DFT results

r²SCAN predicts that the (110) facet of RhCu4Al5 in P4/m (film thickness 13.9 Å) has an E_vac − EF of 4.2 eV.
PET-OMat-S (machine-learned potential) gives a neutral Sn vacancy (site 2 of 2) in Ag12InSn3 in P4/mmm (32-atom cell, from the pure elements) a formation energy E_f of 0.6 eV.
SCAN+rVV10 predicts that InGaSe2 in C2/m has an electron effective mass of 0.13 m0.
r²SCAN+rVV10 gives the (100) surface of ScNiC2 in P4/nmm (5.0 Å film) an E_vac − EF of 3.8 eV.
optB88-vdW gives Ti2TaGe2 in P4/mbm a formation energy from the elements of -0.5 eV/atom.
r²SCAN gives SiC in Cm (remark: doubtful: it includes the strain energy of another functional's geometry) a formation energy from the elements of 0.5 eV/atom. In experiments on SiC (phase not stated), the formation enthalpy is -65.3 kJ/mol, or -0.338 eV/atom (298 K).
GGA-PBEsol predicts that neutral In on the Br site (4-fold site) in SrInClBr2 in P2_1/m (relative to the pure elements, supercell of 30 atoms) (remark: doubtful: the cell, or its vacuum, may be too small for this result) has a formation energy E_f of 3.4 eV.
LDA predicts that the (010) surface of MgNiSi in Pnma (9.9 Å film) has an E_vac − EF of 4.6 eV.
r²SCAN predicts that the (110) surface of Co3Pt2Ni4 in C2/m (9.7 Å film) has a net magnetization of 1.1 μB per atom.
r²SCAN gives the (110) facet of Nb2WMo in P4/mmm (film thickness 6.8 Å) an E_vac − EF of 4.7 eV.
r²SCAN predicts that Ru incorporated on the Ir sublattice in Ti2IrAl3 in P6_3/mmc (site fraction 1/6) has a lattice parameter along the a axis of 5.142 Å, a c lattice constant of 8.116 Å, a mean dopant–neighbour distance over the 6 closest atoms of 2.518 Å and a volume change per atom of -0.056 %.
PET-MAD-S 1.6+D3(BJ) (machine-learned potential) gives NaAlPo2 in I4/mcm a second-order elastic constant C44 of 13.38 GPa and a ν (Hill average) of 0.301.
r²SCAN predicts that Zr6MnSn2 in P-62m has a lattice parameter along the a axis of 8.020 Å and a c lattice constant of 3.470 Å.
r²SCAN gives the (11-20) facet of Ru3Co2Ni in P3m1 (film thickness 3.9 Å) a specific surface energy of 2.8 J m⁻².
PBEsol+D3(BJ) predicts that Cl incorporated on the Se sublattice in Cd4AsSe2I in I-42m (site fraction 1/8) (remark: doubtful: it includes the strain energy of another functional's geometry) has an energy of substitution of 0.3 eV.
rev-vdW-DF2 gives Te3As4 in C2/m an electronic DOS in a window of about ±0.4 eV centered on the Fermi energy of 0.208 states/eV per atom.